Simulation summary

transition-state theory on optB88-vdW//r2SCAN+rVV10 gives the reaction aniline → C6H6N(CH3)* + H* (in which the surface's O-C bond parts, with what it took from the surface in brackets) on α-cristobalite SiO2(101) with a surface OCH3 density of 4.9 nm⁻² (at a gas pressure of 10 Pa, in a 1.63 nm² simulation cell) (remark: r2SCAN+rVV10 missed its lab check on sticking probabilities; a product has no bond to the surface, and might desorb; with estimated vibrations) a log10(net TOF / s⁻¹) at 150 °C, without competing reactions of -24.1, a log10(net TOF / s⁻¹) at 250 °C, without competing reactions of -20.0, a log10(net TOF / s⁻¹) at 350 °C, without competing reactions of -17.1 and a log10(net TOF / s⁻¹) at 450 °C, without competing reactions of -15.0.